| formula | case | theory | remark | length of the shortest ruthenium–ruthenium bond [Å] | maximum bond distance r_max(Ru–Ru) [Å] | Ru–Cl bond length to the adsorbate [Å] |
|---|---|---|---|---|---|---|
| bare Ru(0001) | surface Ru atom (bonded to 9 Ru, and to Cl of the adsorbate; level with the adsorbate-free surface's top heavy atom; one of 7 alike) beside reacted WCl6 (split into Cl4W (on Ru) and 2 × Cl (on Ru)), coverage 0.99 per nm² | r2SCAN+rVV10 | other products may be lower | 2.55 | 2.75 | 2.50 |